Si3GeSn2 (I-4m2), +2% biaxial strain in the (001) plane / HSE / calculated minimum direct energy gap: 0.580 eV
ordered ZnS$_{0.6}$Se$_{0.4}$ (No. 160) / GW (G0W0 from PBEsol) / calculated minimum direct energy gap: 2.547 eV
ordered Ca$_2$AsCl$_{0.5}$Br$_{0.5}$ (No. 10) / HSE / calculated minimum direct energy gap: 2.194 eV / harmonic mean of the directional hole effective masses: 0.604 mₑ
NaClF$_2$ (No. 12) / r2SCAN0 / calculated minimum direct energy gap: 5.561 eV
orthorhombic TiSnGe2O8 (Imm2, No. 44), lattice fixed to that of HfSnGe2O8 / HSE / calculated minimum direct energy gap: 3.088 eV
ordered Hg$_{0.4}$Cd$_{0.6}$S$_{0.8}$Se$_{0.2}$ (No. 160), lattice parameters set to Hg$_2$Zn$_3$S$_4$Se values / TPSSh / calculated minimum direct energy gap: 0.758 eV
silver nitrate (No. 167) / GGA-PBEsol / calculated minimum direct energy gap: 1.611 eV
Y2O3 (Pbcn) / HSE / calculated minimum direct energy gap: 5.988 eV; vs experimental value: Y2O3 (Ia-3): band gap = 5.6 eV (approximate)